First-principles data

Compound  Symmetry  Theory  Remark  Result
Sn2TaSe4Te2  P3m1  HSE  -  DOS near EF (about ±0.2 eV) 0.250 states/eV per atom
In8N2AsP3Sb2  C2, #5  r2SCANh  -  calculated direct band gap 0.452 eV
BaIn2  P6/mmm, #191  GAM  doubtful: it relaxed to a cell whose proportions differ from the given one's by over 8%  cell volume per atom 35 Å³ per atom
Fe5Co4Pt  P4/mmm, #123  GGA-PBEsol  -  net spin moment 2.1 μ_B/atom